[r2SCAN] InGa4AlSb6 (space group Cm): atomic volume = 29.9 Å3/atom
[PBEsol] Sr3Co2RhIr3Ge6 (space group F222): atomic volume = 18.2 Å3/atom
[GFN1-xTB (tight binding)] ordered In0.6Ga0.4P (space group Cm): atomic volume = 24.6 Å3/atom
[EAM (force field)] Ta2AuAl (space group P4mm) (remark: doubtful: it relaxed to a cell whose proportions differ from the given one's by over 8%): atomic volume = 17.6 Å3/atom